Within B3LYP-D4/C-PCM with no outer waters, [Au(OH)4]− in water (square planar, singlet) is found to have a harmonic frequency of the highest-energy normal mode of 3776 1/cm.
an isolated pair of neutral Ga and Cs atoms (lowest electronic state found, relative to the separate atoms) was studied in scalar-relativistic MP2 (remark: not checked against measurements), where its interaction energy at a separation of 2.8 Å equals -0.157 eV.
Within HSE06 ΔSCF, a Ga atom (bonded to 6 O at 1.94 to 2.06 Å; 7.0 Å into the β-Ga2O3 from the interface) in a stack of a-SiO2/β-Ga2O3(-201) (remark: atoms' shifts narrowly missed their lab check; one small model of the interface) is found to have a ΔBE of Ga 2p (reference: mean line inside β-Ga2O3) of 0.01 eV.
Within ωB97M-V//ωB97X-D3(BJ), the gas-phase reaction Al(CH3CH(CH3)O)(CH3)2 + SiH(OSiH3)3 → AlH(CH3CH(CH3)O)(CH3) + Si(CH3)(OSiH3)3 (second reactant: a molecular model of a hydride; surface modeled: silica) (remark: not checked against measurements) is found to have a reaction enthalpy ΔHr (298 K) of -14.7 kJ mol⁻¹, a ΔG of reaction at 100 °C and 1 bar of -7.2 kJ mol⁻¹, a ΔG of reaction at 200 °C and 1 bar of -5.8 kJ mol⁻¹, a ΔG of reaction at 300 °C and 1 bar of -4.5 kJ mol⁻¹ and a ΔG of reaction at 400 °C and 1 bar of -3.2 kJ mol⁻¹.
polar orthorhombic (Pca21) Hf0.5Zr0.5O2 with La on 6.25% of the cation sites, Si on 3.12% of the cation sites and compensating vacancies on 1.56% of the O sites (stress-free, one quasi-random Zr15Hf14La2SiO63 cell, uniform polarization reversal with the polar and spacer layers swapping roles) was studied in r2SCAN+rVV10 (remark: includes an atom's hop to another site), where its average anion displacement relative to the cations equals 0.539 Å and its effective charge of an anion over its travel equals -1.96 e.
The reaction HfCl* + F* + SiCl4(g) → HfCl2* + SiFCl3(g) at a top Hf atom (originally bonded to 6 F) on non-crystalline HfF4 (1.39 nm² cell) was studied in r2SCAN+rVV10 (remark: not checked against measurements; one site of one small amorphous model), where its reaction energy for uptake of the ligand equals -0.29 eV.
gaseous SbCl2(OEt) (name: dichloro(ethoxo)antimony) was studied in ωB97X-D3(BJ), where its net atomic charge of antimony in the Hirshfeld scheme equals 0.55 e, its Hirshfeld partial charge on each chlorine atom equals -0.18 e and its net Hirshfeld charge on the ethoxide ligand equals -0.19 e.
the gas-phase dissociative electron attachment e⁻ + Sc(OMe)2 → Sc(OMe) + OCH3⁻ was studied in r2SCAN-D4//ωB97X-D3(BJ) (remark: not checked against measurements), where its 0 K thermochemical threshold energy equals 3.24 eV.
the initial complex formed between InCl3 and SiCl2 in the gas phase en route to the insertion product In(SiCl3)Cl2 (singlet) was studied in ωB97X-D3(BJ), where its ΔS with respect to the free reactants at 298 K and 1 bar equals -162.6 J/(mol K), its additional inter-reactant In–Cl bond distance equals 2.46 Å, its Mayer bond order for the additional inter-reactant In-Cl bond equals 0.54 and its Σq_Hirshfeld (atoms of reactant 1) equals -0.01 e.
Within a collision-limit estimate on PBE0-D3(BJ), the gas-phase reaction SiCl2(NH2Me) → SiCl2 + MeNH2 (remark: not checked against measurements) is found to have an upper bound on log10(k∞/s⁻¹) at 200 °C of 5.3, an upper bound on log10(k∞/s⁻¹) at 300 °C of 7.5 and an upper bound on log10(k∞/s⁻¹) at 400 °C of 9.0.
Within r2SCAN on r2SCAN+rVV10 geometries, a C atom (bonded to 3 H and In; one of 3 alike) of intact adsorbed InMe3 on bare TiN(100) surface (coverage 0.86 per nm²) is found to have a ground-state q_Bader(C) of -0.41 e and an initial-state C 1s CLS range over like atoms (max − min) of 0.14 eV.
An O atom (bonded to 2 In and 2 Ga; 2.62 Å from the defect) at interstitial H (charge -1; as H on metal; nearest metals Zn at 1.6 Å, In at 1.9 Å, Ga at 2.8 Å, In at 2.9 Å and In at 2.9 Å) in non-crystalline In–Ga–Zn oxide with [In]:[Ga]:[Zn] = 1:2:1 was studied in r2SCAN (remark: such values missed their lab check; a learned potential made the glass; usually not the lowest form at this charge; the sign means little, as η is near 1), where its ¹⁷O quadrupole coupling C_Q (eQV_zz/h) equals -2.79 MHz and its quadrupolar asymmetry parameter ηQ equals 0.98.